First-principles data

formula, space group, case, method, remark, result
Hf3STe4Se, P1, -, r2SCAN+D3(BJ)+SOC, -, density of states within about 0.4 eV of the Fermi level 0.151 states/eV per atom
TiMo3Se2Te6, #156, under uniaxial strain of +2% in the [1-100] direction, LDA, -, density of states within about 0.4 eV of the Fermi level 0.304 states/eV per atom
ZrTaSn2S4Se4, #12, -, HSE06, -, density of states within about 0.4 eV of the Fermi level 0.184 states/eV per atom
Ti3NiCu8, #164, -, HSE06, -, density of states within about 0.4 eV of the Fermi level 0.541 states/eV per atom
TaWMo2S8, #156, -, GFN1-xTB (tight binding), doubtful: it relaxed to a cell whose proportions differ from the given one's by over 8%, density of states within about 0.4 eV of the Fermi level 0.235 states/eV per atom
Sr2PN, #8, -, HISS, doubtful: it relaxed to a cell whose proportions differ from the given one's by over 8%, density of states within about 0.4 eV of the Fermi level 0.278 states/eV per atom; energy of mixing from SrN and SrP in the C2/m structure 117.8 meV/atom
SrCaPt3Cu, #160, -, PBEsol, -, density of states within about 0.4 eV of the Fermi level 0.481 states/eV per atom; highest zone-centre vibration of the computed cell 226.3 cm⁻¹; energy of mixing from Ca2Pt3Cu and Sr2Pt3Cu in the R-3m structure 8.213 meV/atom
PdAu3, #69, -, HSE06, -, density of states within about 0.4 eV of the Fermi level 0.239 states/eV per atom
L12 SnPt3, Pm-3m, -, LDA, -, density of states within about 0.4 eV of the Fermi level 0.330 states/eV per atom
cubic perovskite BaNbO3, #221, -, LDA, -, density of states within about 0.4 eV of the Fermi level 0.237 states/eV per atom
ZrAuAl, #187, -, v2-sregTM, doubtful: the cell's symmetry or starting geometry may have kept it from a lower structure, density of states within about 0.4 eV of the Fermi level 0.600 states/eV per atom
TaNb3S8, #12, -, HSE06+D3(BJ), -, density of states within about 0.4 eV of the Fermi level 0.388 states/eV per atom; shear modulus (Hill average) 49.56 GPa; Young's modulus (Hill average) 116.7 GPa; Poisson's ratio (Hill average) 0.177
Zr2AlC, C2/m, -, AM05, -, density of states within about 0.4 eV of the Fermi level 0.426 states/eV per atom
Ta2PtAl3, #194, -, mBEEF, -, density of states within about 0.4 eV of the Fermi level 0.357 states/eV per atom
LaCo, Cmcm, -, optB86b-vdW, -, density of states within about 0.4 eV of the Fermi level 0.848 states/eV per atom; spin polarisation near the Fermi level 0.98 %; largest spin moment on one atom 0.740 μB
Ti2VAlC2, #156, fixed Ti2NbAlC2 cell, WC, -, density of states within about 0.4 eV of the Fermi level 0.404 states/eV per atom
La3P2Te, #71, -, optB86b-vdW, -, density of states within about 0.4 eV of the Fermi level 0.372 states/eV per atom
Co3Ir3Ni2Si4, I-42m, -, r2SCAN+rVV10, -, density of states within about 0.4 eV of the Fermi level 0.779 states/eV per atom; energy of mixing from Ir3NiSi2 and Co3NiSi2 in the P-4m2 structure 26.63 meV/atom
MgAgF4, #14, -, HSE06, -, density of states within about 0.4 eV of the Fermi level 0.220 states/eV per atom
MgOsO4, #30, -, revTPSS, -, density of states within about 0.4 eV of the Fermi level 0.542 states/eV per atom
TaVAu10, #44, -, r2SCAN, not the ground state, density of states within about 0.4 eV of the Fermi level 0.466 states/eV per atom; spin polarisation near the Fermi level 6.41 %; largest spin moment on one atom 2.486 μB
NbRu, Pmmn, -, optB88-vdW, -, density of states within about 0.4 eV of the Fermi level 1.207 states/eV per atom
InGa2PSb2, #8, -, r2SCAN+SOC, -, density of states within about 0.4 eV of the Fermi level 0.072 states/eV per atom
WMoPt4, P4/mmm, -, PBEsol, -, density of states within about 0.4 eV of the Fermi level 0.696 states/eV per atom